{"compound": "Si dangling bond (backed by two Si and one O) with P in place of the Si near the interface of HfO2 on Si(001)", "system": "0.5 Å into the Si from interface 1, the upper (001) face of Si against HfO2", "method": "HSE06", "remark": "one site in one model; a metastable level; this method missed its lab check", "trap energy ET − EV for the -1/-2 transition, referenced to the Si valence band [eV]": 0.78}